gaseous nBuNH2, name: butylamine by r²SCAN-D4//ωB97X-D3(BJ) -> adiabatic IP 8.21 eV
gaseous CH2ClBr, name: bromochloromethane by r²SCAN-D4//ωB97X-D3(BJ) -> adiabatic IP 10.27 eV